At the r2SCAN level, RhInGa (No. 189) shows a bandwidth of hyperbolic dispersion of 0.00 eV and a mean imaginary dielectric constant ε₂ due to interband transitions at wavelengths of 800 to 2500 nm of 44.